Crystal; Case; Theory; Magnetic moment enclosed by the atom-centred spheres of the MgF at a simulation time of 6.96 fs [Bohr magnetons]; Magnetic moment enclosed by the atom-centred spheres of the MgF at a simulation time of 14.26 fs [Bohr magnetons]; Magnetic moment enclosed by the atom-centred spheres of the MgF at a simulation time of 20.67 fs [Bohr magnetons]; Magnetic moment enclosed by the atom-centred spheres of the MgF at a simulation time of 28.68 fs [Bohr magnetons]; Magnetic moment enclosed by the atom-centred spheres of the MgF at a simulation time of 38.25 fs [Bohr magnetons]; Magnetic moment enclosed by the atom-centred spheres of the MgF at a simulation time of 49.17 fs [Bohr magnetons]
initially bare MgO(100), then modified (O replaced by 2 F: 11.4 per nm²); recoil ejection of MgF from the surface, kick along the outward normal to the group MgF as a whole with ligands that it shared with its neighbours, which has 4 Mg-F and 1 F-Mg bonds to the surface and whose Mg lies 0.45 Å below the highest atom, 1.41 nm² cell at 0 K, one trajectory after a recoil of 13.8 eV; r2SCAN molecular dynamics; 0.00; 0.00; 0.00; 0.00; 0.00; 0.00